At the rev-vdW-DF2//r2SCAN+rVV10 level, the reaction Mo(PhEt)2 → C16H19Mo* + H* (by C-H scission; Mo(PhEt)2 = bis(ethylbenzene)molybdenum) at a full inhibitor layer of trimethoxy(propyl)silane (bound by Si(nPr)(OMe)3 → SiC5H13O2* + CH2O* + ½ H2; 2.0 per nm²), less one molecule per cell, on bare Mo(110) (1.54 nm² cell) (remark: not checked against measurements) shows a reaction energy (from the separated reactants to the adsorbed products) of -2.19 eV.

According to r2SCAN+rVV10//rev-vdW-DF2, H loss from CH3CHCH* to give CH3CCH* and H* on the Si-terminated (10-11) facet of hexagonal-phase MoSi2 (remark: not checked against measurements) has a reaction energy (each species adsorbed separately) of -0.28 eV.

At the optB88-vdW//rev-vdW-DF2 level, CH2CH2I* dissociation to CH2ICH* + H* at the (110) surface of tungsten (remark: not checked against measurements) shows a reaction energy (each species adsorbed separately) of -0.24 eV.

At the r2SCAN+rVV10//rev-vdW-DF2 level, RhCl3* dissociation to RhCl2* + Cl* at the (211) surface of rhodium (remark: this method puts whole depositions too far uphill; the slab's lower magnetic state isn't used) shows a reaction energy (each species adsorbed separately) of -0.48 eV.

At the r2SCAN+rVV10//rev-vdW-DF2 level, the reaction Co(EtCp)2* → Co(EtCp)* + (EtCp)* on Si-terminated CoSi2(111) (remark: this method puts whole depositions too far uphill) shows a reaction energy (each species adsorbed separately) of -1.60 eV.

At the r2SCAN+rVV10//rev-vdW-DF2 level, the reaction CF3C(O)O* → CF2C(O)O* + F* on Ir(111) (remark: not checked against measurements) shows a reaction energy (each species adsorbed separately) of 0.33 eV.

At the optB88-vdW//r2SCAN+rVV10 level, the reaction O-H* + Ru(PhEt)(Et-chd) → O-Ru(PhEt)(Et-chd·H)* (Ru(PhEt)(Et-chd) = (1-ethyl-1,4-cyclohexadiene)(ethylbenzene)ruthenium) on Cu2O(100) slab with 5.6 bridge-bonded OH per nm² (native Cu oxide model) (1.43 nm² cell) (remark: not checked against measurements) shows a reaction energy (from the separated reactants to the adsorbed products) of -0.50 eV.

At the optB88-vdW//rev-vdW-DF2 level, the reaction CH3C(C)OH* + O* → CH3C(C)O* + OH* on Ru(0001) (remark: not checked against measurements) shows a reaction energy (each species adsorbed separately) of 0.53 eV.

At the rev-vdW-DF2//r2SCAN+rVV10 level, the reaction O-[C3H9Si]* + Hf(NMe2)4 → O-Hf(NMe2)3* + [C3H9Si]NMe2 (Hf(NMe2)4 = tetrakis(dimethylamido)hafnium) at a full inhibitor layer of (dimethylamino)trimethylsilane (bound by SiMe3(NMe2) + H* → SiC3H9* + C2H7N; 2.0 per nm²), less one molecule per cell, on OH/NH-covered β-Si3N4(0001), with 6.0 OH nm⁻² and 6.0 NH nm⁻² (1.50 nm² cell) (remark: not checked against measurements; the slab has a lower form) shows a reaction energy (from the separated reactants to the adsorbed products) of -1.01 eV.

At the r2SCAN on r2SCAN+rVV10 geometries level, the reaction Si-CH3 + NH3 → Si-NH2 + CH4 of one molecule with one Si-CH3 bond in amorphous Si36N22C28H54 (SiCN:H, [H] = 39 at.%) (lowest found in a search over such bonds) (remark: the same calculation in r2SCAN+rVV10 missed its lab check on reaction energies; the glass is a bond-switching model) shows a reaction energy (from the free gas and the empty glass, with the by-product removed to the gas, negative if favourable) of -1.06 eV.

At the rev-vdW-DF2 level, the reaction Ni(iPr-dad)* → Ni(CH3CH(CH3)NCHCNCH(CH3)CH3)* + H* on Si-terminated NiSi2(111) (iPr-dad: 1,4-diisopropyl-1,4-diazabutadiene) (remark: this method puts whole depositions too far uphill) shows a reaction energy (each species adsorbed separately) of 0.43 eV.

At the rev-vdW-DF2 level, the formation of CH2* and NH* from CH2NH* on the Mo/N-terminated (001) facet of β-phase Mo2N (remark: not checked against measurements) shows a reaction energy (each species adsorbed separately) of -0.31 eV.

According to r2SCAN+rVV10, the reaction O-H* + SiMe3(OMe) → O-SiMe3* + MeOH (SiMe3(OMe) = methoxytrimethylsilane) on non-crystalline HfO2 with 6.7 surface OH groups per square nanometer (1.19 nm² cell) (remark: not checked against measurements; one patch of a glass that a learned potential made) has a reaction energy (from the separated reactants to the adsorbed products) of -1.15 eV, a reaction energy (from the separated reactants to the separated products) of -0.34 eV and a desorption energy of the gaseous product of 0.81 eV.

According to rev-vdW-DF2, the reaction CN* → C* + N* on Ni/Si-terminated NiSi(111) (remark: not checked against measurements; the surface itself rearranges) has a reaction energy (each species adsorbed separately) of -0.16 eV.

At the optB88-vdW//rev-vdW-DF2 level, the reaction AlI* → Al* + I* on Al-terminated γ-TiAl(110) (remark: this method puts whole depositions too far uphill) shows a reaction energy (each species adsorbed separately) of 0.74 eV.

At the r2SCAN+rVV10//rev-vdW-DF2 level, scission of surface-bound OCH(O)NCHO into surface-bound NCHO and HCOO on Cu(111) (remark: not checked against measurements) shows a reaction energy (each species adsorbed separately) of -0.47 eV.

According to r2SCAN+rVV10//rev-vdW-DF2, HCO_ads → CH_ads + O_ads on silicon-terminated NbSi2(10-12) (remark: not checked against measurements; the surface itself rearranges) has a reaction energy (each species adsorbed separately) of -1.97 eV.

At the rev-vdW-DF2 level, AlClF_ads → AlF_ads + Cl_ads on aluminum-terminated RuAl(100) (remark: this method puts whole depositions too far uphill) shows a reaction energy (each species adsorbed separately) of 0.24 eV.

According to optB88-vdW//rev-vdW-DF2, the reaction SiClI2* → SiI2* + Cl* on Si-terminated Mo3Si(110) (remark: not checked against measurements) has a reaction energy (each species adsorbed separately) of 0.23 eV.

At the r2SCAN+rVV10 level, the reaction [C4H7O]* + HfCl4 → Cl* + [C4H7O]HfCl3* at a full inhibitor layer of butanal (bound by butanal → C4H7O* + ½ H2; 5.6 per nm²), less one molecule per cell, on pristine TiN(100) (1.78 nm² cell) (remark: not checked against measurements; in the adsorbed product the ligand only bridges to the surface) shows a reaction energy (from the separated reactants to the adsorbed products) of -2.02 eV.

According to r2SCAN+rVV10//rev-vdW-DF2, SiH2Cl2* → SiHCl2* + H* on Si-terminated C54-TiSi2(111) (8.8 preadsorbed Si/nm²) (1.36 nm² cell) (remark: not checked against measurements) has a reaction energy (each species adsorbed separately) of -0.71 eV.

At the PBE0-D3(BJ) on r2SCAN+rVV10 geometries level, the reaction Si-O + H2O → Si-OH + H-O of one molecule with one Si-O bond in glassy La2Si2O7 (at one 1.59 Å bond picked as typical, with the attacked Si bonded to 4 O, and the leaving O to 1 Si and 2 La at angles of 95° and 119° to the bond) (remark: the same calculation in r2SCAN+rVV10 missed its lab check on reaction energies; a learned potential made the glass; other bonds change too; the search is unsure in glasses with a metal; the attacked bond doesn't fully break) shows a reaction energy (from the free gas and the empty glass, negative if favourable) of 0.61 eV.

At the rev-vdW-DF2 level, scission of surface-bound CH3N(C)CH into surface-bound CH3NC and CH on Ni(111) (remark: not checked against measurements) shows a reaction energy (each species adsorbed separately) of -0.79 eV.

At the ωB97M-V//r2SCAN+rVV10 level, the reaction [C2F3O2]* + MoO2Cl2 → Cl* + [C2F3O2]MoO2Cl at a full inhibitor layer of CF3COOH (bound by CF3COOH + OH* → C2O2F3* + H2O; 3.4 per nm²), less one molecule per cell, on non-crystalline SiO2 with 4.1 surface OH groups per square nanometer (1.45 nm² cell) (remark: not checked against measurements; one patch of a glass that a learned potential made; the slab has a lower form) shows a reaction energy (from the separated reactants to the adsorbed products) of 0.01 eV and a reaction energy (from the separated reactants to the separated products) of 0.53 eV.